DFT results

r²SCAN gives Zr5TiZn2In4 [I4/mmm] an average DOS within approximately ±0.4 eV of the Fermi level of 0.717 states/eV per atom, a highest Γ-point phonon frequency of the simulation cell of 234.5 cm⁻¹ and a Zr3ZnIn2–Ti3ZnIn2 mixing energy (P4/mmm endmembers as reference) of 7.529 meV per atom.

r2SCAN+D3(BJ) gives Mg2Cd2TeS3 [Cm] (remark: doubtful: it includes the strain energy of another functional's geometry) a formation energy per atom of -1.12 eV/atom.

PET-MAD-S 1.6 (machine-learned potential) predicts that YRh2NiB [P4/mmm] (+1% [100] uniaxial strain) has a volume of 14.1 Å³ per atom.

HSE predicts that Sn2Ge7CSi2 [P1] (remark: doubtful: it includes the strain energy of another functional's geometry) has a SnGe4Si–SnC4Si mixing energy (Cm endmembers as reference) of 76.34 meV per atom.

MS-B86bl predicts that MgHg2ZnTe4 [P-4m2] has a reciprocal of the direction-averaged inverse hole effective mass of 0.117 m₀.

MS1 predicts that Ti6WO12 [R-3] has a maximum local spin moment of 1.360 Bohr magnetons.

GGA-PBEsol gives TaO [R-3m] (remark: without LO-TO splitting) a maximum zone-center phonon frequency (no LO-TO splitting) of 320 cm⁻¹.

LDA predicts that SrAu2Ga [R-3m] has an average DOS within approximately ±0.2 eV of the Fermi level of 0.448 states/eV per atom and an average Fermi velocity of 7.788 10⁵ m/s.

LDA predicts that Si5C [Imm2] has a volume of 16.0 Å³ per atom.

LDA gives AsSO3F [P2_1/m] a reciprocal of the direction-averaged inverse hole effective mass of 1.439 m₀.

PBEsol+U+D3 predicts that LuAuO2 [P63/mmc] (remark: without LO-TO splitting) has a maximum zone-center phonon frequency (no LO-TO splitting) of 692 cm⁻¹.

WC gives MnAu4 [I4/m] a theoretical electronic band gap of 0.00 eV.

HSE gives Y2NiZn [P4/mmm] (remark: without LO-TO splitting) a maximum zone-center phonon frequency (no LO-TO splitting) of 163 cm⁻¹.

HSE predicts that rock-salt MgO has a theoretical electronic band gap of 6.56 eV. Measurements on it find a band gap of 7.8 eV (rock-salt, approximate).

GGA-PBEsol gives Ca4Cu3AuGa2 [Cm] (-1% (001) biaxial strain) (remark: without LO-TO splitting) a maximum zone-center phonon frequency (no LO-TO splitting) of 221 cm⁻¹.

GGA-PBEsol predicts that MgCdTe2 [I-42d] has a volume of 33.8 Å³ per atom.